Calculated properties

Compound; Symmetry; Theory; Formation enthalpy [eV per atom]
Ti6In2O; Fm-3m; r²SCAN; -0.81
PrNi2Sn2; I4/mmm; r²SCAN; -0.50
Ba2Pd3AuIn4; P-4m2; r²SCAN; -0.67
KGaMo2O8; C2/c; r²SCAN; -2.17